Nb(CH3)3Cl2 + CH3 → Nb(CH3)3Cl + CH3Cl (abstraction, gas phase) by transition-state theory with Eckart tunneling on PBE0-D3(BJ)//ωB97X-D3(BJ) (remark: not checked against measurements) -> log₁₀ of the rate coefficient in cm³ molecule⁻¹ s⁻¹ at 100 °C in the high-pressure limit -19.3, log₁₀ of the rate coefficient in cm³ molecule⁻¹ s⁻¹ at 200 °C in the high-pressure limit -17.9, log₁₀ of the rate coefficient in cm³ molecule⁻¹ s⁻¹ at 300 °C in the high-pressure limit -16.9, log₁₀ of the rate coefficient in cm³ molecule⁻¹ s⁻¹ at 400 °C in the high-pressure limit -16.2